Calculated properties

compound & symmetry & method & magnetization M [Bohr magnetons per atom] \\
\hline
K$_{4}$CdP$_{2}$ & R$\bar{3}$m & r2SCAN+rVV10 & 0.00 \\
CaZnSi & P63/mmc & r2SCAN+rVV10 & 0.00 \\
Pd3CdPb2 & P6/mmm & r²SCAN & 0.00 \\
Sr(PF$_{6}$)F & P2$_{1}$/m & r²SCAN & 0.00 \\
BaCuZn$_{2}$ & R$\bar{3}$m & r²SCAN & 0.00 \\
RuIrBeB$_{2}$ & I4mm & r2SCAN+rVV10 & 0.00 \\
LiZnI5 & P1 & r²SCAN & 0.00 \\
IrCuB & Fdd2 & r²SCAN & 0.00 \\
LiGaF$_{4}$ & Cmmm & r²SCAN & 0.00 \\
LaPdAl$_{3}$ & I4mm & r²SCAN & 0.00 \\
MoPt & P4/mmm & r²SCAN & 0.00 \\
AgSbF$_{4}$ & C222$_{1}$ & r2SCAN+rVV10 & 0.00 \\
HfTiH$_{3}$ & Cmme & GGA-PBEsol & 0.00 \\
Ag$_{3}$P$_{16}$I$_{3}$ & Pmn2$_{1}$ & r²SCAN & 0.00 \\
Mo$_{5}$Re$_{3}$ & Im$\bar{3}$m & r²SCAN & 0.00 \\
Ag$_{2}$ZnCl$_{6}$ & C2/m & r2SCAN+rVV10 & 0.00 \\
TaReO$_{6}$ & P1 & r²SCAN & 0.00 \\
BiOI & R-3m & r2SCAN+rVV10 & 0.00 \\
YBe$_{2}$Ge$_{2}$ & I4/mmm & r²SCAN & 0.00 \\
BaMg$_{2}$Se$_{3}$ & Cc & GGA-PBEsol & 0.00 \\
Lu$_{2}$RuHg & P4/mmm & r²SCAN & 0.00 \\
YRh6Si3B & P-6m2 & GGA-PBEsol & 0.00 \\
NaB2N2 & Pmc21 & r2SCAN+rVV10 & 0.00 \\
PdSb$_{5}$ & P$\bar{3}$m1 & DFT-LDA & 0.00 \\
Ga$_{2}$GeP$_{2}$ & Imm2 & r²SCAN & 0.00 \\
beta-MoGe$_{2}$ & - & GGA-PBEsol & 0.00 \\
Li2ThCl6 & P-31m & r2SCAN+U & 0.00 \\
KNa2BP2 & I4/mmm & r2SCAN+rVV10 & 0.00 \\
LaAl3P4 & Ama2 & r²SCAN & 0.00 \\
Ca$_{2}$ZnN & Cmcm & r2SCAN+rVV10 & 0.00 \\
CoBeSi & P4/nmm & r²SCAN & 0.00 \\
ordered Mg$_{0.5}$Zn$_{0.5}$SiO$_{3}$ & C2/c & r²SCAN & 0.00 \\